{"formula": "C₄H₅Cl₃O₃", "sg": "P1̄, no. 2", "case": "at 6 GPa", "xc": "r2SCAN+D3(BJ)-ATM+SOC", "mh* (harmonic average over directions) [m0]": 2.760}
{"formula": "Na₂O₈IBr", "sg": "I4̄m2, no. 119", "xc": "TPSS", "mh* (harmonic average over directions) [m0]": 3.180}
{"formula": "C₁₂F₈N₄O₂", "sg": "C2/m, no. 12", "xc": "PBEsol", "remark": "doubtful", "mh* (harmonic average over directions) [m0]": 4.165}
{"formula": "C₂H₈CdI₂N₄O₂", "sg": "P2₁/c, no. 14", "xc": "rVV10", "remark": "doubtful", "mh* (harmonic average over directions) [m0]": 2.119}
{"formula": "C₆H₂B₂Cl₂Se₄", "sg": "P1̄, no. 2", "xc": "rVV10", "remark": "doubtful", "mh* (harmonic average over directions) [m0]": 2.803}
{"formula": "thiourea", "sg": "P2₁/c, no. 14", "case": "at 2 GPa", "xc": "vdW-DF-C09", "mh* (harmonic average over directions) [m0]": 2.295}
{"formula": "α-Al₄SiC₄", "case": "at 3 GPa", "xc": "PBEsol+D3(BJ)", "mh* (harmonic average over directions) [m0]": 1.085}
{"formula": "SrCaS₂O₈", "sg": "R3̄, no. 148", "case": "+1.6% uniaxial strain along [0001]", "xc": "WC", "mh* (harmonic average over directions) [m0]": 2.652}
{"formula": "Mg₂LaTaO₆", "sg": "R3̄, no. 148", "case": "+2% uniaxial strain along [11-20]", "xc": "N12", "remark": "doubtful", "mh* (harmonic average over directions) [m0]": 2.915}
{"formula": "PbCdSTe", "sg": "R3m, no. 160", "xc": "PBEsol", "mh* (harmonic average over directions) [m0]": 0.322}
{"formula": "CsMg₃ZnPAs₂", "sg": "Pmm2, no. 25", "xc": "r²SCAN", "mh* (harmonic average over directions) [m0]": 0.466}
{"formula": "Cs6O2ClBr", "sg": "Cmmm", "xc": "PBEsol", "mh* (harmonic average over directions) [m0]": 1.139}